compound  system  functional  result
H-passivated Si(100)-(2×1), each dimer atom bonded to one H  reaction Si-H* + V(NMe2)4 → Si-V(NMe2)3* + HNMe2 (ligand exchange on a hydrogen-ended surface), 1.18 nm² cell  r2SCAN+rVV10  zero-point correction to Ea from the adsorbed state -0.04 eV; ΔE_ZPE of the TS with respect to the separated reactants -0.04 eV; ZPE correction to the adsorption energy of the unreacted adsorbed state 0.00 eV; ZPE(separated products) − ZPE(separated reactants) 0.10 eV
α-cristobalite SiO2(101) surface with 4.9 single silanols/nm²  etch step (*O)SiCl3 + HCl(g) → *OH + SiCl4(g) (HCl breaking the last Si-O back bond; once the site has reacted with 2 HCl), 1.63 nm² cell  r2SCAN+rVV10  ZPE(TS) − ZPE(adsorbed reactant) 0.01 eV; ΔE_ZPE of the transition state vs. separated reactants 0.06 eV; zero-point energy correction to the adsorption energy prior to reaction 0.05 eV; ΔE_ZPE (separated reactants → separated products) 0.11 eV
otherwise H-saturated Ge(110)  reaction CH3* + H* → CH4(g) (recombinative desorption) at two top atoms that face each other across a trough (Ge-CH3 and Ge-H), 1.36 nm² cell  r2SCAN+rVV10  ZPE correction to the activation barrier, measured from the start of the path -0.06 eV
β-Si3N4(0001) with NH2 at 6.0 × 10¹⁴ cm⁻² and NH at 6.0 × 10¹⁴ cm⁻²  reaction N-H* + Sn(iPr)(NMe2)3 → N-Sn(iPr)(NMe2)2* + HNMe2 (first ligand exchange), 1.50 nm² cell  r2SCAN+rVV10  ΔE_ZPE for the forward barrier from the adsorbed state -0.08 eV; change in zero-point energy from the separated reactants to the transition state -0.06 eV; ZPE correction to the pre-reaction adsorption energy 0.02 eV; ZPE contribution to ΔE_rxn (separated products relative to separated reactants) 0.01 eV